Simulation summary

Al2 In1 N4 Sc1 (space group R3m), +1.5% biaxial strain in the (0001) plane / DFT-PBEsol / average volume per atom 10 Å³ per atom